| Compound | Space group | System | Theory | Density of states within about 0.2 eV of the Fermi energy [states/eV per atom] | Average Fermi velocity [10⁵ m/s] |
|---|---|---|---|---|---|
| TiHfCSi | R3m | at a pressure of 6 GPa | DFT (PBEsol) | 0.371 | 5.062 |